Calculated properties

SevenNet-0 (machine-learned potential) gives YZrBi (P4/nmm) a heat of formation of -0.55 eV atom⁻¹. HISS gives Y2AlN3 (Immm) (+2.4% biaxial strain in (010), no Poisson relaxation) a calculated minimum vertical band gap of 2.996 eV.